monoclinic O₂Zr [P2₁/c], T/K = 300 by r2SCAN meta-GGA → frequency below which heat is carried in 100 nm grains (50%) 121 cm-1, frequency below which heat is carried in 100 nm grains (90%) 352 cm-1
m-Li₂O₃Zr, electron carriers by HSE06 with spin–orbit coupling → Seebeck coefficient at 300 K (doping 1e+18 per cm³) -477 μV/K, Seebeck coefficient at 300 K (doping 1e+19 per cm³) -282 μV/K, Seebeck coefficient at 300 K (doping 1e+20 per cm³) -114 μV/K, Seebeck coefficient at 300 K (doping 1e+21 per cm³) -54 μV/K
BiIn₂O₈Ta [Cmmm] by r2SCAN meta-GGA → highest phonon frequency 796 cm-1, mean phonon frequency 337 cm-1, Debye temperature of the mean phonon frequency 647 K, widest phonon gap 31 cm-1, zero point energy 62.7 meV/atom, isochoric specific heat at 298 K 0.313 J/(g K)
BeHgTe₂ [Cm] by r2SCAN and r2SCAN+rVV10 → electronic permittivity 9.54, ionic permittivity 4.95, refractive index 3.09, birefringence 0.168, reflectance below the gap 0.261, electronic polarisability 19.7 Å³ per formula unit